{"compound": "amorphous 3:1:1 indium-gallium-zinc oxide", "system": "O atom (bonded to 2 In, 1 Ga and 1 Zn; 2.37 Å from the defect) at interstitial H (charge +1; as a hydroxyl; nearest metals In at 2.5 Å, In at 2.8 Å, In at 2.9 Å, In at 3.1 Å and In at 3.1 Å)", "method": "HSE06 on r²SCAN geometries", "remark": "such values missed their lab check; a learned potential made the glass; the sign means little, as η is near 1", "¹⁷O C_Q [MHz]": 2.82}
{"compound": "amorphous InGaZnO4", "system": "O atom (bonded to 1 In, 1 Ga and 2 Zn; 2.80 Å from the defect) at an O vacancy holding two H (charge +2; as one H on metal and a hydroxyl; the missing O was bonded to 3 In and 1 Zn; nearest metals In at 2.0 Å, In at 2.3 Å, In at 2.4 Å, Zn at 2.4 Å and Zn at 3.0 Å)", "method": "LAK on r²SCAN geometries", "remark": "such values missed their lab check; a learned potential made the glass", "¹⁷O C_Q [MHz]": 3.13}
{"compound": "amorphous In-Ga oxide (In:Ga = 1:5)", "system": "O atom (bonded to 1 In and 2 Ga; 3.80 Å from the defect) at an O vacancy holding one H (charge -1; as H on metal; the missing O was bonded to 3 Ga; nearest metals Ga at 2.1 Å, Ga at 2.2 Å, Ga at 2.3 Å, Ga at 3.1 Å and Ga at 3.7 Å)", "method": "HSE06 on r²SCAN geometries", "remark": "such values missed their lab check; a learned potential made the glass; metals trap two of the electrons, and in HSE06 such forms are almost never as stable as charge +1; includes a lasting rearrangement of the glass", "¹⁷O C_Q [MHz]": 3.84}
{"compound": "amorphous 4:1:1 indium-gallium-zinc oxide", "system": "O atom (bonded to 3 In and 1 Zn; 3.65 Å from the defect) at an O vacancy (charge 0; the missing O was bonded to 1 In, 1 Ga and 2 Zn; nearest metals Ga at 1.6 Å, In at 1.7 Å, Zn at 2.4 Å, Zn at 2.5 Å and Zn at 3.5 Å)", "method": "r2SCAN meta-GGA", "remark": "such values missed their lab check; a learned potential made the glass", "¹⁷O C_Q [MHz]": 2.59, "ηQ": 0.59}
{"compound": "amorphous In-Ga-Zn oxide (In:Ga:Zn = 5:1:6)", "system": "O atom (bonded to 2 In and 1 Zn; to 2 In and 2 Zn without the defect; 2.27 Å from the defect) at an O vacancy (charge 0; the missing O was bonded to 1 In, 1 Ga and 1 Zn; nearest metals Zn at 1.5 Å, Ga at 1.7 Å, In at 2.7 Å, Zn at 3.2 Å and Zn at 3.4 Å)", "method": "LAK on r²SCAN geometries", "remark": "such values missed their lab check; a learned potential made the glass; it may ionize in a larger cell", "¹⁷O C_Q [MHz]": 4.36}
{"compound": "amorphous In-Ga-Zn oxide (In:Ga:Zn = 3:1:2)", "system": "O atom (bonded to 1 In, 1 Ga and 2 Zn at 1.84 to 2.48 Å), defect-free, quenched sample 4", "method": "LAK on r²SCAN geometries", "remark": "such values missed their lab check; a learned potential made the glass", "¹⁷O C_Q [MHz]": 3.97}
{"compound": "amorphous 1:1:4 indium-gallium-zinc oxide", "system": "O atom (bonded to 1 In and 3 Zn; 3.50 Å from the defect) at an O vacancy (charge 0; the missing O was bonded to 4 Zn; nearest metals Zn at 1.7 Å, Zn at 1.8 Å, Zn at 2.0 Å, Zn at 2.1 Å and Zn at 2.8 Å)", "method": "HSE06 on r²SCAN geometries", "remark": "such values missed their lab check; a learned potential made the glass", "¹⁷O C_Q [MHz]": -3.44}
{"compound": "amorphous 1:3:6 indium-gallium-zinc oxide", "system": "O atom (bonded to 1 Ga and 2 Zn at 1.79 to 1.94 Å), melt-quench model no. 1, without defects", "method": "HSE06 on r²SCAN geometries", "remark": "such values missed their lab check; a learned potential made the glass", "¹⁷O C_Q [MHz]": 4.96}
{"compound": "amorphous In-Ga-O with In:Ga = 1:1", "system": "O atom (bonded to 2 In and 1 Ga; 3.29 Å from the defect) at an O vacancy (charge 0; the missing O was bonded to 2 In and 1 Ga; nearest metals Ga at 1.7 Å, In at 1.9 Å, In at 2.0 Å, Ga at 3.7 Å and In at 3.7 Å)", "method": "HSE06 on r²SCAN geometries", "remark": "such values missed their lab check; a learned potential made the glass; the structure isn't a minimum in HSE06", "¹⁷O C_Q [MHz]": 5.07}
{"compound": "amorphous Ga-Zn-O with Ga:Zn = 2:1", "system": "O atom (bonded to 1 Ga and 2 Zn at 1.81 to 1.94 Å), melt-quench model no. 1, without defects", "method": "r²SCAN with semicore states", "remark": "such values missed their lab check; a learned potential made the glass", "¹⁷O C_Q [MHz]": 5.13}
{"compound": "amorphous In-Ga-Zn oxide (In:Ga:Zn = 2:1:1)", "system": "O atom (bonded to 2 In and 1 Ga at 1.91 to 2.15 Å), defect-free, quenched sample 4", "method": "HSE06 on r²SCAN geometries", "remark": "such values missed their lab check; a learned potential made the glass", "¹⁷O C_Q [MHz]": 6.19}
{"compound": "amorphous 2:2:1 indium-gallium-zinc oxide", "system": "O atom (bonded to 1 In, 1 Ga and 1 Zn; 2.84 Å from the defect) at interstitial H (charge +1; as a hydroxyl; nearest metals Ga at 2.5 Å, In at 2.7 Å, Ga at 2.8 Å, Zn at 2.8 Å and In at 2.9 Å)", "method": "r2SCAN meta-GGA", "remark": "such values missed their lab check; a learned potential made the glass", "¹⁷O C_Q [MHz]": 6.05, "ηQ": 0.29}
{"compound": "amorphous 1:2:1 indium-gallium-zinc oxide", "system": "O atom (bonded to 2 In, 1 Ga and 1 Zn; 3.84 Å from the defect) at interstitial H (charge -1; as H on metal; nearest metals Zn at 1.6 Å, Ga at 1.8 Å, In at 3.1 Å, Ga at 3.2 Å and Ga at 3.2 Å)", "method": "r2SCAN meta-GGA", "remark": "such values missed their lab check; a learned potential made the glass; usually not the lowest form at this charge", "¹⁷O C_Q [MHz]": 3.40, "ηQ": 0.56}
{"compound": "amorphous 4:2:3 indium-gallium-zinc oxide", "system": "O atom (bonded to 1 In, 1 Ga and 1 Zn; 2.50 Å from the defect) at an O vacancy holding one H (charge -1; as H on metal; the missing O was bonded to 2 In and 2 Ga; nearest metals In at 1.5 Å, Zn at 1.7 Å, In at 2.3 Å, Ga at 2.8 Å and Ga at 3.7 Å)", "method": "r2SCAN meta-GGA", "remark": "such values missed their lab check; a learned potential made the glass; metals trap two of the electrons, and in HSE06 such forms are almost never as stable as charge +1", "¹⁷O C_Q [MHz]": 6.03, "ηQ": 0.09}
{"compound": "amorphous 2:3:1 indium-gallium-zinc oxide", "system": "O atom (bonded to 1 In and 2 Ga; 2.82 Å from the defect) at an O vacancy (charge +2; the missing O was bonded to 1 In and 2 Ga; nearest metals In at 2.1 Å, Ga at 2.3 Å, Ga at 2.5 Å, Ga at 2.6 Å and Ga at 3.5 Å)", "method": "HSE06 on r²SCAN geometries", "remark": "such values missed their lab check; a learned potential made the glass; the sign means little, as η is near 1", "¹⁷O C_Q [MHz]": 5.70}
{"compound": "amorphous In-Zn oxide (In:Zn = 1:1)", "system": "O atom (bonded to 3 In and 1 Zn; 3.14 Å from the defect) at interstitial H (charge -1; as a hydroxyl; nearest metals In at 2.6 Å, In at 2.6 Å, Zn at 2.7 Å, In at 2.7 Å and Zn at 2.7 Å)", "method": "HSE06 on r²SCAN geometries", "remark": "such values missed their lab check; a learned potential made the glass; the structure isn't a minimum in HSE06; it may ionize in a larger cell; metals trap two of the electrons, and in HSE06 such forms are almost never as stable as charge +1; includes a lasting rearrangement of the glass", "¹⁷O C_Q [MHz]": 2.24}
{"compound": "In2O3 in the amorphous state", "system": "O atom (of a hydroxyl; neighbours In at 2.22 Å (which has 4 O), In at 2.28 Å (5 O), In at 2.47 Å (6 O); H at 0.980 Å; 0.98 Å from the defect) at an O vacancy holding two H (charge +2; as one H on metal and a hydroxyl; the missing O was bonded to 4 In; nearest metals In at 2.0 Å, In at 2.1 Å, In at 2.7 Å, In at 2.8 Å and In at 3.8 Å)", "method": "r2SCAN meta-GGA", "remark": "such values missed their lab check; a learned potential made the glass", "¹⁷O C_Q [MHz]": -5.11, "ηQ": 0.78}
{"compound": "amorphous 1:3:2 indium-gallium-zinc oxide", "system": "O atom (bonded to 2 In and 1 Ga; 3.48 Å from the defect) at interstitial H (charge -1; as a hydroxyl; nearest metals Zn at 2.2 Å, Ga at 2.5 Å, Ga at 2.7 Å, In at 2.8 Å and Ga at 3.0 Å)", "method": "LAK on r²SCAN geometries", "remark": "such values missed their lab check; a learned potential made the glass; it may ionize in a larger cell; metals trap two of the electrons, and in HSE06 such forms are almost never as stable as charge +1; includes a lasting rearrangement of the glass", "¹⁷O C_Q [MHz]": 4.95}
{"compound": "amorphous In-Ga-O with In:Ga = 2:1", "system": "O atom (bonded to 2 In and 1 Ga; 3.81 Å from the defect) at interstitial H (charge -1; as a hydroxyl; nearest metals Ga at 2.4 Å, In at 2.6 Å, In at 2.6 Å, Ga at 2.8 Å and In at 2.9 Å)", "method": "r2SCAN meta-GGA", "remark": "such values missed their lab check; a learned potential made the glass; metals trap two of the electrons, and in HSE06 such forms are almost never as stable as charge +1", "¹⁷O C_Q [MHz]": 4.47, "ηQ": 0.27}
{"compound": "amorphous In-Zn oxide (In:Zn = 1:3)", "system": "O atom (bonded to 1 In and 3 Zn; 3.06 Å from the defect) at interstitial H (charge +1; as a hydroxyl; nearest metals Zn at 2.4 Å, Zn at 2.4 Å, Zn at 2.5 Å, Zn at 2.9 Å and Zn at 2.9 Å)", "method": "LAK on r²SCAN geometries", "remark": "such values missed their lab check; a learned potential made the glass", "¹⁷O C_Q [MHz]": 0.86}
{"compound": "amorphous In-Zn-O with In:Zn = 1:5", "system": "O atom (neighbours Zn at 1.99 Å (which has 4 O), Zn at 2.03 Å (4 O), Zn at 2.06 Å (3 O), Zn at 2.15 Å (4 O), Zn at 2.41 Å (4 O); 3.36 Å from the defect) at an O vacancy holding one H (charge +1; as H on metal; the missing O was bonded to 4 Zn; nearest metals Zn at 2.0 Å, Zn at 2.1 Å, Zn at 2.2 Å, Zn at 2.6 Å and Zn at 3.6 Å)", "method": "LAK on r²SCAN geometries", "remark": "such values missed their lab check; a learned potential made the glass; includes a lasting rearrangement of the glass", "¹⁷O C_Q [MHz]": 2.08, "ηQ": 0.71}
{"compound": "amorphous Ga-Zn-O with Ga:Zn = 1:5", "system": "O atom (bonded to 4 Zn at 1.93 to 2.02 Å) (the higher in coupling of 2 such), melt-quench model no. 2, without defects", "method": "HSE06 on r²SCAN geometries", "remark": "such values missed their lab check; a learned potential made the glass", "¹⁷O C_Q [MHz]": 1.85}
{"compound": "amorphous Ga-Zn-O with Ga:Zn = 5:1", "system": "O atom (bonded to 3 Ga; 2.42 Å from the defect) at interstitial H (charge -1; as H on metal; nearest metals Ga at 1.7 Å, Ga at 2.0 Å, Ga at 2.2 Å, Ga at 2.7 Å and Ga at 2.9 Å)", "method": "r2SCAN meta-GGA", "remark": "such values missed their lab check; a learned potential made the glass; usually not the lowest form at this charge", "¹⁷O C_Q [MHz]": 5.81, "ηQ": 0.66}
{"compound": "amorphous 1:1:2 indium-gallium-zinc oxide", "system": "O atom (bonded to 2 In and 2 Zn; 2.79 Å from the defect) at interstitial H (charge -1; as a hydroxyl; nearest metals Zn at 2.4 Å, Zn at 2.5 Å, In at 2.7 Å, Zn at 2.8 Å and Zn at 3.3 Å)", "method": "LAK on r²SCAN geometries", "remark": "such values missed their lab check; a learned potential made the glass; metals trap two of the electrons, and in HSE06 such forms are almost never as stable as charge +1; includes a lasting rearrangement of the glass", "¹⁷O C_Q [MHz]": 1.55}
{"compound": "amorphous In-Ga-O with In:Ga = 3:1", "system": "O atom (neighbours Ga at 1.86 Å (which has 4 O), In at 2.07 Å (5 O), In at 2.08 Å (5 O); 3.33 Å from the defect) at an O vacancy holding one H (charge +1; as H on metal; the missing O was bonded to 3 In and 1 Ga; nearest metals In at 2.1 Å, In at 2.4 Å, In at 2.5 Å, Ga at 3.2 Å and Ga at 3.4 Å)", "method": "r2SCAN meta-GGA", "remark": "such values missed their lab check; a learned potential made the glass; includes a lasting rearrangement of the glass", "¹⁷O C_Q [MHz]": 3.70, "ηQ": 0.53}
{"compound": "amorphous 10:1:1 indium-gallium-zinc oxide", "system": "O atom (bonded to 3 In; 3.26 Å from the defect) at an O vacancy (charge 0; the missing O was bonded to 3 In; nearest metals In at 1.5 Å, In at 1.9 Å, In at 2.6 Å, In at 3.0 Å and In at 3.5 Å)", "method": "LAK on r²SCAN geometries", "remark": "such values missed their lab check; a learned potential made the glass", "¹⁷O C_Q [MHz]": 4.94}
{"compound": "amorphous In-Ga-Zn oxide (In:Ga:Zn = 2:1:2)", "system": "O atom (bonded to 1 In, 1 Ga and 1 Zn at 1.89 to 2.10 Å), defect-free, quenched sample 2", "method": "r2SCAN meta-GGA", "remark": "such values missed their lab check; a learned potential made the glass", "¹⁷O C_Q [MHz]": 5.58, "ηQ": 0.62}